First-principles data

S at the Σ3 (112)[1-10] symmetric tilt grain boundary (coherent twin) in bcc W, 1.36 solute atoms per nm²
functional: GGA-PBEsol
remark: the same calculation in r2SCAN missed its lab check
segregation energy from its most stable site in bulk W (negative if bound) (most stable site): -0.55 eV